Calculated properties

Crystal  Case  Functional  Remark  log10 of the Pt(111)/SiOCH uptake rate ratio at 150 °C
clean Pt(111) vs. SiOCH modelled as methylated a-SiO2 with 2.8 Si-CH3/nm² and 1.4 OH/nm²  initial uptake of tricarbonyl(2,3-dimethylbutadiene)ruthenium with no inhibitor, gas-phase precursor at a pressure of 10 Pa  transition-state theory on r²SCAN+rVV10 (no better than guessing on published processes)  this method missed its lab check on sticking probabilities; first steps on ideal surfaces, not a film's selectivity; one patch of a glass that a learned potential made; the slab may have a lower form; this approach missed its lab check on selectivity; uptake on Pt(111) may be too high; uptake on SiOCH may be too low  13.3